r²SCAN+rVV10 with HSE06 band edges run on I-4 BAsO4(100) on P42/mnm NiF2(110) finished: valence-band offset (film minus the substrate) = -1.37 eV, conduction-band offset (film minus the substrate) = -0.62 eV
r²SCAN+rVV10 run on C2/m Lu2Si2O7(110) on Fm-3m MgSe(100) finished: work of separation per unit area = 0.95 J/m², shortest film–substrate distance = 2.00 Å, interface dipole Δ = -0.27 eV
r²SCAN+rVV10 run on film of ruthenium(0001) on C40-structured tantalum disilicide (0001) finished: interfacial separation = 1.99 Å
r²SCAN+rVV10 with HSE06 band edges run on F-43m cadmium sulfide (110)/P-3m1 hafnium diselenide (0001) heterointerface finished: valence-band offset (film minus the substrate) = -0.74 eV, conduction-band offset (film minus the substrate) = 0.38 eV